First-principles data

HSE06 predicts that hexagonal Ge2SiC (space group P-6m2) has a computed band gap of 0.0 eV.

MACE-MPA-0 (machine-learned potential) predicts that orthorhombic SrCaZr2O6 (space group Pmm2) (remark: without LO-TO splitting) has a highest zone-center phonon frequency of 752 cm⁻¹.

PBE predicts that cubic Ni4N (space group P-43m) (ε_biax = -1% in the (001) plane) has a density of states within about 0.2 eV of the Fermi level of 0.926 states/eV per atom, an energy relative to the unstrained cell of 0.193 meV/atom and a mean in-plane stress, positive in tension of -0.291 GPa.

PBEsol predicts that HfZrO4 (space group Pmmn) has a formation energy of -3.5 eV per atom.